DFT results

Calculations on B1 CdSe with GGA-PBEsol yield a theoretical E_gap of 0.00 eV. In experiments on CdSe (phase not stated), the band gap is 1.73 eV (bulk (large) crystals).
With DD-RSH-CAM, we obtain for CdI2-type SiS2 (P-3m1) (+4.5% shear strain between [0001] and [1-100]) a theoretical minimum direct band gap of 3.081 eV.
With PBEsol+D3(BJ), we obtain for Sr6SnO8 (Fm-3m) an average volume per atom of 16.7 Å³/atom.
Calculations on ZrNbGe (P4/nmm) with r²SCAN yield an average volume per atom of 18.7 Å³/atom.
Calculations on Pb4Si7C (Pm) with r²SCAN yield a heat of formation of 0.38 eV/atom.
Calculations on Mg2MnN3 (P-1) with BEEF-vdW yield a largest single-site spin moment (m_max) of 1.077 Bohr magnetons.
Calculations on TiWMn (I4mm) (+2% biaxial strain in the (110) plane) with SevenNet-0 (machine-learned potential) yield an average volume per atom of 14.4 Å³/atom.
Calculations on Sc4AlSiNO8 (P2_1/c) with GGA-PBEsol yield a lowest ω_opt(Γ) (< 0 if imaginary) of 77.63 cm⁻¹, an average high-frequency dielectric constant of 4.361 and a mean long-wavelength refractive index of 2.088.
With PET-OMAD-S (machine-learned potential), we obtain for Pb3SnSeTe2S (Pmm2) an average volume per atom of 29.8 Å³/atom.
Calculations on Ga5InP4Sb2 (Pmm2) with evGW0@r²SCAN yield a theoretical minimum direct band gap of 1.121 eV.
With GGA-PBEsol, we obtain for BaTi2AlO6 (Cm) (-2% uniaxial strain along [001]) a density of states N(E) averaged over approximately E_F ± 0.2 eV of 0.301 states/eV per atom, a spin polarization near the Fermi level of 73.60 %, a largest single-site spin moment (m_max) of 0.496 Bohr magnetons, a ΔE vs. the undeformed cell of 4.187 meV/atom and a uniaxial tensile stress (negative in compression) of -5.909 GPa.
With MACE-MPA-0 (machine-learned potential), we obtain for Lu3AlTe6 (R-3) a heat of formation of -1.08 eV/atom.
Calculations on Ba4CuAuAs2 (P4/mmm) with HSE06 yield a theoretical E_gap of 0.65 eV.
Calculations on Pt6Pd5Si (Cmmm) with PBEsol+DMFT yield a highest long-lived on-site d-electron moment in the paramagnetic (PM) phase of 0.075 Bohr magnetons, a maximum equal-time d-shell moment of 0.785 Bohr magnetons and a m*/m_band of 1.055.
Calculations on C10H6As4O4 (Fmmm) (+1.2% biaxial strain in the (001) plane) with HSE06+D3(BJ) yield an average volume per atom of 14.7 Å³/atom.
With r²SCAN, we obtain for Sc3RuIr2In3 (P-62m) a density of 9.538 g/cm3, a mean nearest-neighbour (NN) spacing of 2.783 Å, an a-axis lattice constant of 7.687 Å, a c-axis lattice parameter of 3.283 Å and an average distance from the In site to its 12 nearest neighbors of 3.014 Å.